DFT results

Ti2W (I4/mmm) was studied in DFT (r2SCAN), where its average volume per atom equals 17 Å³ per atom.
Mo4Ta (I4/m) was studied in HSEsol (remark: without LO-TO splitting), where its maximum zone-center phonon frequency (no LO-TO splitting) equals 278 cm⁻¹.
V4WMn (F-43m) was studied in WC, where its total magnetic moment per atom equals 0.3 Bohr magnetons per atom.
ZrSr2Ba4O8 (I4/mmm) was studied in SevenNet-0 (machine-learned potential), where its K0 equals 77 GPa.
Within DFT-PBEsol, Sr3Se2Te (P-3m1) is found to have a stiffness matrix element C13 of 29.24 GPa, a stiffness matrix element C33 of 67.10 GPa, a stiffness matrix element C44 of 35.01 GPa, a Hill-averaged Poisson ratio of 0.239, a polycrystalline longitudinal elastic wave velocity vl of 4.016 km s⁻¹ and a transverse wave speed cT in a polycrystalline solid of 2.353 km s⁻¹.
Within PET-OMat-S (machine-learned potential), Ca4N2ClI (R-3m) is found to have a stiffness matrix element C44 of 29.58 GPa, a Hill-averaged Poisson ratio of 0.221, a polycrystalline longitudinal elastic wave velocity vl of 5.457 km s⁻¹, a transverse wave speed cT in a polycrystalline solid of 3.267 km s⁻¹ and a Debye temperature from elastic wave velocities of 388.5 K.
Within r²SCAN+D3(BJ), 3R-NbSe2 ((0001)-plane biaxial strain: +1%, cell clamped out of plane) (remark: without LO-TO splitting) is found to have a maximum zone-center phonon frequency (no LO-TO splitting) of 279 cm⁻¹.
Within DFT-PBEsol, AuInTe2 (I-42d) (on the lattice of AgInTe2) is found to have a frequency of the lowest Γ-point optical mode (negative values denote imaginary frequencies) of 22.78 cm⁻¹.